Simulation summary

At the AM05 level, a neutral Cs vacancy (12-fold site) in Cs3ScV2O8 (P-3m1) (28-atom cell, from the pure elements) (remark: doubtful: it includes the strain energy of another functional's geometry) shows a formation energy E<sub>f</sub> of 4.1 eV.